Computed values

WC run on Au1 Pd1 in Imm2 (remark: doubtful: it includes the strain energy of another functional's geometry) finished: energy difference ΔE with respect to the P4/nmm ordered configuration = -24.87 meV/atom